First-principles data

Pd8Ge2Si (space group C2/m, monoclinic)
functional: r²SCAN
bulk modulus: 166 GPa